Calculated properties

crystal; symmetry; case; theory; remark; result
Mo1 Se1 Te1; P-3m1; two-dimensional structure, layer count 1; rev-vdW-DF2; doubtful; valence band maximum below the vacuum level 4.99 eV
Ge3 Si2 Sn1; P3m1; phosphorus on the germanium site (next to 1 Ge and 3 Sn), 1 out of 12; r²SCAN; doubtful: it includes the strain energy of another functional's geometry; substitution energy E_sub 0.16 eV
P1 W1 (11-20); P-6m2; thickness t = 6.4 Å; LDA; -; density of states N(E) averaged over approximately E_F ± 0.2 eV 0.604 states/eV per atom
Al1 As1 Ga3 N3; P3m1; neutral missing nitrogen atom (site 3 of 6), calculated in a cell of 48 atoms; PBE; -; density of states N(E) averaged over approximately E_F ± 0.4 eV 0.172 states/eV per atom